Calculated properties

Within PBE+rVV10L, a sheet of rhombohedral AsGaP2Se6 (R3) (2-layer) is found to have an electron affinity (EA) of 4.41 eV.
Within PBEsol, a sheet of Bi5SbSe7Te2 is found to have an electron affinity (EA) of 4.96 eV.
Within PBE, a (010)-oriented surface of monoclinic As3Cs6In (P21/m) (d_slab = 12.9 Å) is found to have an electron affinity (EA) of 1.63 eV.
Within HSEsol, a (11-20)-oriented surface of hexagonal NaNbSSe (P-6m2) (d_slab = 8.5 Å) is found to have an electron affinity (EA) of 3.58 eV.